PbAl2HfO6 (Amm2) was studied in vdW-DF-cx, where its formation enthalpy equals -2.8 eV atom⁻¹.

Within DFT (r2SCAN), Na2PbBr4 (sodium lead bromide) (C2/m) is found to have a formation enthalpy of -1.5 eV atom⁻¹.

TiNbCu8 intermetallic (P4/m) was studied in DFT-PBEsol, where its formation enthalpy equals 0.0 eV atom⁻¹.

SnSi5N8 (F-43m) was studied in DFT-PBEsol, where its formation enthalpy equals -0.9 eV atom⁻¹.

Within DFT (r2SCAN), Cu2CdSnS3Se (Cm) (Cm ordering, 50% unlike pairs) is found to have a formation enthalpy of -0.4 eV atom⁻¹.

Ca2MgRh2 (Immm) was studied in DFT (r2SCAN), where its formation enthalpy equals -0.4 eV atom⁻¹.

NbVNi4 (Pmmn) was studied in DFT-PBEsol, where its formation enthalpy equals -0.3 eV atom⁻¹.

Within DFT (r2SCAN), Pb5Se4Te (P-6m2) (remark: doubtful: it includes the strain energy of another functional's geometry) is found to have a formation enthalpy of -0.5 eV atom⁻¹.